When Fe6SiGe (Pm-3) ((1,1) superlattice) is calculated with PBEsol, the average volume per atom is 11.3 A^3/atom.

When ZrAuGa (P63/mmc) is calculated with r2SCAN, the ΔH_f is -0.63 eV atom⁻¹.

We ran r2SCAN on LaAlSe2 (Pm) and found that its average Se nearest-neighbor distance is 2.506 angstrom.

We ran r2SCAN on BeCu2SiSe4 (Amm2) and found that its unit-cell edge length a is 3.771 angstrom, its b-axis length is 7.543 angstrom, its unit-cell edge length c is 11.13 angstrom, its theoretical density is 5.035 g/cm^3, its mean nearest-neighbour distance is 2.291 angstrom and its mean separation ⟨d⟩ between selenium and its 4 closest neighbors is 2.349 angstrom.

We ran PBEsol on Hf2V2FeRuNi2 (Pmm2) ((2,2) superlattice) and found that its average volume per atom is 13.8 A^3/atom.

We ran HSE06+D3(BJ) on HfTiBr3Cl3 (P31m) ((1,1) superlattice) (remark: doubtful) and found that its calculated band-gap energy is 1.46 eV.

When TiSnO4 (Pca21) ((2,2) superlattice) is calculated with HSE06+BSE, the E_b (lowest direct exciton) is 0.758 eV, the lowest bright exciton energy is 3.854 eV, the optical reflectivity at a wavelength of 589 nm is 15.77 % and the index of refraction n for 589 nm light is 2.317.

When Mn3Fe3Co2 (Pmm2) ((1,1) superlattice) is calculated with MEAM (force field), the Debye temperature from elastic constants is 378.7 K.